Relaxed structures from a DFT study of C on N's site next to Mg on B's site in BN (P63/mmc); at the measured lattice

They can include metastable forms, forms that only their symmetry keeps from distorting, and reference structures, such as a clean host or a free molecule. Many lattices were held, and may come from another functional. Learned potentials proposed many of the starting structures, and made any amorphous part.

A supercell with the defect (83 B, 1 C, 1 Mg and 83 N atoms, charge +1, net moment 1 μB), relaxed in HSE06:
168
Lattice="-8.764 6.5056 -6.661 -8.764 6.5056 6.661 8.764 6.5056 -6.661" pbc="T T T"
N 0.1 11.542 -11.614
C -1.248 13.87 -11.577
Mg -1.247 12.215 -10.284
B -6.265 9.391 -8.332
B -3.766 9.388 -8.271
B 1.262 9.388 -8.271
B 3.76 9.391 -8.332
N -5.009 10.116 -8.295
N 2.505 10.116 -8.294
B -5.019 11.558 -8.266
N -6.261 12.284 -8.309
B -6.263 13.73 -8.31
N -5.007 14.453 -8.286
B -5.009 15.902 -8.311
N -6.259 16.621 -8.337
B -1.252 9.385 -8.218
N -2.506 10.116 -8.202
N 0.001 10.116 -8.202
N -3.759 12.285 -8.194
N -1.252 12.285 -8.182
B -3.764 13.737 -8.212
N -2.505 14.458 -8.188
B -2.534 11.547 -8.121
B 0.03 11.547 -8.119
B -1.252 13.766 -8.13
N -7.44 7.234 -5.2
N 4.944 7.234 -5.2
B -8.666 7.96 -5.156
B 6.169 7.959 -5.156
N -6.222 5.058 -5.083
N 3.725 5.058 -5.083
B -7.456 5.793 -5.127
B 4.959 5.793 -5.126
B -6.207 7.965 -5.104
B 3.711 7.965 -5.104
N -8.741 9.406 -5.063
B -10.013 14.455 -5.053
N -10.012 15.907 -5.091
N -7.497 15.897 -5.061
B -8.749 16.617 -5.084
N 6.166 5.036 -4.95
N -3.738 5.061 -5.005
N -1.248 5.062 -4.979
N 1.241 5.061 -5.005
B -4.976 5.789 -5.048
B -2.492 5.788 -4.986
B -0.005 5.788 -4.987
B 2.479 5.789 -5.048
N -4.974 7.234 -5.047
N -2.492 7.233 -4.981
N -0.005 7.233 -4.982
N 2.477 7.234 -5.047
B -3.733 7.96 -4.999
B -1.248 7.958 -4.97
B 1.236 7.96 -4.999
N -6.237 9.407 -5.04
N -3.742 9.405 -4.985
N -1.248 9.405 -4.964
N 1.245 9.405 -4.985
N 3.74 9.407 -5.04
B -10.012 10.116 -5.049
B -7.487 10.131 -5.029
B -4.99 10.13 -4.995
B -2.496 10.128 -4.964
B -0.001 10.128 -4.964
B 2.493 10.13 -4.995
N -10.012 11.56 -5.023
N -7.502 11.572 -5.003
N -4.998 11.573 -4.977
N -2.498 11.573 -4.965
N 0.001 11.573 -4.965
B -8.759 12.287 -5.016
B -6.25 12.293 -4.99
B -3.749 12.296 -4.962
B -1.248 12.296 -4.951
N -8.76 13.734 -5.027
N -6.252 13.737 -4.998
N -3.749 13.739 -4.967
N -1.248 13.739 -4.962
B -7.504 14.45 -5.028
B -5 14.459 -4.987
B -2.499 14.463 -4.961
N -4.996 15.903 -5.005
B -6.241 16.623 -5.047
B -2.503 2.886 -1.687
B -0.002 2.886 -1.687
N -3.756 3.61 -1.679
N -1.252 3.609 -1.685
N 1.251 3.61 -1.679
B -3.753 5.055 -1.672
B -1.253 5.055 -1.684
B 1.249 5.055 -1.672
N -2.504 5.778 -1.679
N 0 5.778 -1.679
B -2.504 7.223 -1.678
B -0.001 7.223 -1.678
N -3.757 7.946 -1.672
N -1.252 7.946 -1.678
N 1.253 7.946 -1.672
B -3.756 9.392 -1.675
B -1.252 9.392 -1.676
B 1.252 9.393 -1.675
N -5.009 10.115 -1.675
N -2.505 10.115 -1.674
N 0 10.115 -1.674
B -15.025 11.562 -1.684
B -12.521 11.566 -1.668
B -10.017 11.568 -1.652
B -7.511 11.566 -1.667
B -5.008 11.562 -1.684
B -2.503 11.561 -1.681
B -0.002 11.561 -1.681
N -13.773 12.286 -1.684
N -11.268 12.288 -1.664
N -8.764 12.288 -1.664
N -6.26 12.286 -1.683
N -3.756 12.283 -1.684
N -1.252 12.284 -1.687
B -13.775 13.73 -1.679
B -6.258 13.73 -1.679
B -3.755 13.729 -1.688
B -1.252 13.728 -1.687
N -15.025 14.453 -1.687
N -12.521 14.455 -1.654
N -7.512 14.455 -1.654
N -5.008 14.453 -1.687
N -2.504 14.452 -1.687
B -6.249 5.053 -1.605
N -5.008 5.778 -1.648
B -7.505 7.232 -1.551
B -5.006 7.225 -1.649
N -6.262 7.947 -1.625
B -11.27 9.406 -1.598
B -8.763 9.406 -1.598
B -6.26 9.396 -1.65
N -12.52 10.118 -1.646
N -10.016 10.12 -1.622
N -7.513 10.118 -1.646
B -11.27 13.731 -1.649
B -8.763 13.731 -1.649
N -10.016 14.456 -1.625
N -7.51 5.78 -1.533
N -8.763 7.952 -1.527
N -2.519 2.9 1.598
B -3.774 3.625 1.632
B -2.502 5.781 1.645
N -2.501 7.228 1.634
B -3.757 7.945 1.633
N -3.764 9.391 1.601
B -5.02 10.117 1.615
B -2.512 10.11 1.578
N -6.263 5.068 1.684
N -3.759 5.066 1.658
B -7.512 5.79 1.698
B -5.011 5.787 1.671
N -7.512 7.233 1.694
N -5.009 7.231 1.663
B -8.762 7.957 1.699
B -6.261 7.953 1.674
N -11.261 9.4 1.689
N -8.763 9.4 1.689
N -6.265 9.398 1.656
B -12.509 10.123 1.668
B -10.012 10.124 1.689
B -7.516 10.123 1.669
N -7.512 5.778 4.976
B -7.513 7.223 4.973
N -8.764 7.946 4.974

A supercell with the defect (83 B, 1 C, 1 Mg and 83 N atoms, charge +1, net moment 3 μB), relaxed in HSE06:
168
Lattice="-8.764 6.5056 -6.661 -8.764 6.5056 6.661 8.764 6.5056 -6.661" pbc="T T T"
C -1.248 13.84 -11.973
N 0.121 11.523 -11.55
Mg -1.247 12.341 -10.395
B -6.264 9.392 -8.328
B -3.765 9.389 -8.276
B 1.262 9.389 -8.276
B 3.761 9.393 -8.327
N -5.01 10.118 -8.297
N 2.506 10.118 -8.297
B -5.019 11.559 -8.279
N -6.261 12.286 -8.311
N -1.252 12.289 -8.28
B -6.263 13.731 -8.311
B -3.765 13.736 -8.252
N -5.007 14.455 -8.299
N -2.504 14.458 -8.251
B -5.009 15.903 -8.316
N -6.259 16.623 -8.328
B -1.252 9.388 -8.24
N -2.506 10.117 -8.227
N 0.002 10.117 -8.227
B -2.532 11.548 -8.19
B 0.029 11.548 -8.189
N -3.758 12.287 -8.233
B -1.252 13.765 -8.19
B -8.663 8.003 -5.177
B 6.167 8.002 -5.177
N -6.218 5.069 -5.062
N 3.722 5.069 -5.061
B -7.457 5.796 -5.064
B 4.96 5.797 -5.064
N -7.452 7.25 -5.086
N 4.956 7.25 -5.087
N -8.731 9.434 -5.082
B -10.012 10.136 -5.07
N -10.012 15.91 -5.058
N -3.736 5.073 -5.003
N -1.248 5.074 -4.987
N 1.24 5.073 -5.003
B -4.974 5.8 -5.025
B -2.491 5.8 -4.988
B -0.005 5.8 -4.987
B 2.478 5.8 -5.025
N -4.975 7.246 -5.006
N -2.491 7.245 -4.98
N -0.005 7.244 -4.98
N 2.479 7.246 -5.005
B -6.209 7.978 -5.031
B -3.732 7.971 -4.983
B -1.248 7.97 -4.972
B 1.236 7.972 -4.983
B 3.713 7.978 -5.031
N -6.236 9.421 -5.009
N -3.74 9.416 -4.975
N -1.248 9.415 -4.968
N 1.245 9.416 -4.975
N 3.739 9.421 -5.01
B -4.987 10.142 -4.983
B -2.494 10.139 -4.967
B -0.002 10.139 -4.967
B 2.49 10.142 -4.984
B -7.481 10.155 -5.026
N -10.012 11.575 -5.023
N -7.496 11.591 -5
N -4.993 11.584 -4.979
N -2.496 11.584 -4.976
N 0 11.584 -4.976
B -8.756 12.301 -5.014
B -6.243 12.307 -4.99
B -3.746 12.307 -4.973
B -1.248 12.307 -4.967
N -8.758 13.743 -5.02
N -6.245 13.746 -5
N -3.746 13.75 -4.982
N -1.248 13.75 -4.985
B -10.012 14.464 -5.038
B -7.499 14.456 -5.022
B -4.995 14.471 -4.995
B -2.498 14.474 -4.98
N -7.489 15.897 -5.045
N -4.992 15.914 -5.011
B -8.741 16.612 -5.038
B -6.238 16.631 -5.038
N 6.146 5.016 -4.887
B -2.503 2.888 -1.686
B -0.001 2.888 -1.687
N -3.755 3.611 -1.677
N -1.252 3.611 -1.685
N 1.252 3.611 -1.678
B -3.752 5.056 -1.669
B -1.252 5.056 -1.68
B 1.249 5.056 -1.67
N -2.503 5.78 -1.675
N 0 5.78 -1.675
B -5.004 7.226 -1.65
B -2.503 7.225 -1.669
B -0.001 7.225 -1.669
N -3.756 7.948 -1.663
N -1.252 7.948 -1.667
N 1.253 7.948 -1.664
B -6.258 9.398 -1.655
B -3.755 9.394 -1.663
B -1.252 9.393 -1.662
B 1.251 9.394 -1.664
N -12.52 10.12 -1.658
N -7.512 10.12 -1.658
N -5.008 10.117 -1.667
N -2.504 10.117 -1.66
N 0.001 10.117 -1.661
B -15.024 11.563 -1.671
B -12.521 11.568 -1.668
B -10.016 11.571 -1.662
B -7.511 11.568 -1.668
B -5.007 11.563 -1.671
B -2.502 11.562 -1.669
B -0.001 11.562 -1.669
N -13.772 12.287 -1.673
N -11.268 12.29 -1.666
N -8.764 12.29 -1.665
N -6.259 12.287 -1.673
N -3.756 12.285 -1.67
N -1.252 12.284 -1.681
B -13.774 13.731 -1.668
B -6.257 13.731 -1.668
B -3.755 13.73 -1.68
B -1.252 13.728 -1.681
N -15.024 14.454 -1.675
N -5.007 14.455 -1.675
N -2.504 14.454 -1.685
B -6.248 5.054 -1.618
N -7.509 5.781 -1.571
N -5.006 5.78 -1.65
B -7.502 7.231 -1.59
N -6.26 7.949 -1.637
N -8.763 7.953 -1.59
B -11.27 9.409 -1.632
B -8.762 9.409 -1.632
N -10.016 10.121 -1.649
B -11.269 13.733 -1.648
B -8.762 13.733 -1.648
N -12.521 14.456 -1.648
N -10.016 14.458 -1.63
N -7.511 14.456 -1.648
N -2.529 2.929 1.579
B -3.779 3.649 1.635
B -2.504 5.795 1.647
N -2.502 7.237 1.641
B -3.761 7.95 1.639
N -3.771 9.391 1.617
B -5.022 10.126 1.623
B -2.519 10.106 1.624
N -6.267 5.078 1.682
N -3.764 5.085 1.66
B -7.514 5.801 1.688
B -5.017 5.801 1.671
N -7.514 7.244 1.679
N -5.016 7.24 1.661
B -8.762 7.969 1.681
B -6.264 7.965 1.666
N -11.26 9.411 1.672
N -8.764 9.411 1.672
N -6.268 9.408 1.65
B -12.506 10.134 1.661
B -10.012 10.136 1.675
B -7.518 10.134 1.661
N -7.512 5.78 4.991
B -7.513 7.224 4.981
N -8.764 7.948 4.976
